Simulation summary

bare amorphous HfO2, MoO2Cl2 adsorbed on a full inhibitor layer of aniline (bound by aniline → C6H6N* + H*; 1.7 per nm²), 1.19 nm² cell, gas at 10 Pa by transition-state theory on rev-vdW-DF2//r2SCAN+rVV10 (remark: not checked against measurements; one patch of a glass that a learned potential made; with estimated vibrations) => log10 of the equilibrium fractional coverage of the molecular (non-dissociated) precursor state at 400 °C, ignoring its reactions -4.1
clean W(110) surface, tetrakis(dimethylamido)hafnium adsorbed on a full inhibitor layer of octylphosphonic acid (bound by OctPO3H2 → PC8H18O3* + ½ H2; 5.4 per nm²), less one molecule per cell,, surface cell area 1.48 nm², p = 10 Pa by transition-state theory on optB88-vdW//r2SCAN+rVV10 (remark: not checked against measurements; the reference layer relaxed to a lower form; with estimated vibrations) => log10 of the equilibrium fractional coverage of the molecular (non-dissociated) precursor state at 250 °C, ignoring its reactions -9.0
pristine (100) surface of TiN, diethylzinc adsorbed on a full inhibitor layer of aniline (bound by aniline → C6H6N* + ½ H2; 4.5 per nm²), surface cell area 1.78 nm², p = 10 Pa by transition-state theory on rev-vdW-DF2//r2SCAN+rVV10 (remark: not checked against measurements; with estimated vibrations) => log10 of the equilibrium fractional coverage of the molecular (non-dissociated) precursor state at 250 °C, ignoring its reactions -10.1
clean Ru(0001) surface, TiBr4 adsorbed on a full inhibitor layer of butanethiol (bound by BuSH → C4H9S* + ½ H2; 5.7 per nm²), less one molecule per cell,, surface cell area 1.57 nm², p = 10 Pa by transition-state theory on r2SCAN+rVV10 (remark: not checked against measurements; it binds more strongly between the inhibitors; the adsorbed precursor is ionized, so this holds only at about one per cell; with estimated vibrations) => log10 of the equilibrium fractional coverage of the molecular (non-dissociated) precursor state at 400 °C, ignoring its reactions -5.6